## zinc-blende InP (F-43m), Si on In's site next to interstitial H, charge +1, spin 1/2, about C3v symmetry, nucleus: P with 4 In at 2.55 to 2.56 Å, 8.67 Å from the atom with the most spin, mean of 3 alike
DD-PBE0 on HSE06 geometries results
remark: this charge is never the stable one; the isotropic part lacks core polarization
isotropic component of the phosphorus-31 hyperfine tensor: 28.9 MHz
b(³¹P) (A∥ = a + 2b): 4.92 MHz

## zinc-blende GaP (F-43m), Cd on Ga's site next to O on P's site, charge -1, spin 1/2, about C3v symmetry, nucleus: P with 4 Ga at 2.36 to 2.38 Å, 6.08 Å from the atom with the most spin, mean of 6 alike
r2SCAN on HSE06 geometries results
remark: this charge is never the stable one; probably depends on the cell's size; the isotropic part lacks core polarization
isotropic component of the phosphorus-31 hyperfine tensor: 63.3 MHz
b(³¹P) (A∥ = a + 2b): 1.93 MHz